First-principles data

crystal; space group; case; functional; remark; result
alpha-quartz silica; P3₂21; substitutional Au on the Si site, charge +1, spin 1, about C1 symmetry, nucleus: Au with 4 O at 1.87 to 1.89 Å, part of the defect and with the most spin; DD-PBE0 on HSE06 geometries; "transition-metal guests' couplings missed their lab check; the orbital term is left out, and may be large"; "A_iso(¹⁹⁷Au) -93.2 MHz; dipolar part T of the ¹⁹⁷Au hyperfine coupling (A∥ = a_iso + 2T) 3.03 MHz"
AlN(0001) with 3/4 ML NH₂ and 1/4 ML NH₃ on the top-layer Al atoms; -; reaction N-H* + SiMe2(NMe2)2 → N-SiMe2(NMe2)* + HNMe2 (SiMe2(NMe2)2 = bis(dimethylamino)dimethylsilane), 1.00 nm² periodic slab model; ωB97M-V//r²SCAN+rVV10; "not checked against measurements; includes a surface proton's move; the polar slab has an unscreened field"; "adsorbed-product state energy with respect to the isolated reactants 0.27 eV; reaction energy from the separated reactants to the separated products 0.80 eV; product desorption energy 0.53 eV"